{"compound": "Na₂MgAlGe₂", "space_group": "#115", "method": "DFT-r2SCAN", "bulk modulus B [GPa]": 37}
{"compound": "Cd₄ZnTe₅", "space_group": "#160", "method": "HSE06+D3", "calculated direct band gap [eV]": 1.68, "bandgap calculated with spin–orbit coupling (SOC) [eV]": 1.38, "mass density [g cm⁻³]": 5.94, "energy above the convex hull of competing phases [meV per atom]": 13, "experiment": "Cd0.8Zn0.2Te (alloy, F-43m): optical gap 1.57 eV (300 K, transmission cut-on energy, optical transmission)"}